Computed values

MgCoIrSn (#216) (+3% biaxial strain in the (110) plane, other dimensions held) was studied in DFT-PBEsol, where its mean in-plane stress σ∥ (positive = tensile) equals 9.628 GPa. Within DFT-PBEsol, Y2Pt2In (P4/mbm) (-1.5% biaxial strain in the (001) plane) is found to have a mean in-plane stress σ∥ (positive = tensile) of -2.031 GPa. IGZO (#160) (+3% biaxial strain in the (11-20) plane, other dimensions held) was studied in DFT-PBEsol, where its mean in-plane stress σ∥ (positive = tensile) equals 9.997 GPa. Within DFT (r2SCAN), KRuO3 (#14) (+1% biaxial strain in the (001) plane) is found to have a mean in-plane stress σ∥ (positive = tensile) of 0.543 GPa. Within DFT (LDA), MnN (I4/mmm) (+2% biaxial strain in the (001) plane, other dimensions held) is found to have a mean in-plane stress σ∥ (positive = tensile) of 10.74 GPa. Ru2FeAl (#225) (-0.8% biaxial strain in the (110) plane) was studied in DFT (r2SCAN) (remark: not the ground state), where its mean in-plane stress σ∥ (positive = tensile) equals -3.986 GPa. CoNiP (#129) (-1.5% biaxial strain in the (100) plane) was studied in DFT (r2SCAN), where its mean in-plane stress σ∥ (positive = tensile) equals -6.216 GPa. Within r2SCAN+rVV10, SnPbSeTe (P4/nmm) (+1.5% biaxial strain in the (001) plane, other dimensions held) is found to have a mean in-plane stress σ∥ (positive = tensile) of 1.881 GPa. Within DFT-PBEsol, Sr2CuPd3P4 (P-4m2) (+1.5% biaxial strain in the (001) plane) is found to have a mean in-plane stress σ∥ (positive = tensile) of 2.144 GPa. Within DFT-PBEsol, ordered Ga0.5Al0.5Bi (#25) (-1.5% biaxial strain in the (001) plane) is found to have a mean in-plane stress σ∥ (positive = tensile) of -0.918 GPa. Within DFT (r2SCAN), Sc6WO12 (R-3) (+2.4% biaxial strain in the (0001) plane, other dimensions held) is found to have a mean in-plane stress σ∥ (positive = tensile) of 8.646 GPa. Within LAK, FeAlSn (#107) (+1.5% biaxial strain in the (001) plane) (remark: doubtful) is found to have a mean in-plane stress σ∥ (positive = tensile) of 0.695 GPa. Within DFT-PBEsol, Ti3AlN (Pm-3m) (+3% biaxial strain in the (111) plane) is found to have a mean in-plane stress σ∥ (positive = tensile) of 6.940 GPa. Within DFT-PBEsol, ordered ZnGa0.5Al0.5 (#12) (+1.2% biaxial strain in the (001) plane) is found to have a mean in-plane stress σ∥ (positive = tensile) of 1.125 GPa. Within vdW-DF3-opt2, Hf5Os4Co (#123) (+3% biaxial strain in the (001) plane) is found to have a mean in-plane stress σ∥ (positive = tensile) of 12.23 GPa. Within r2SCAN+rVV10, C4H16B5NO11 (#1) (+0.75% biaxial strain in the (001) plane) is found to have a mean in-plane stress σ∥ (positive = tensile) of 0.220 GPa.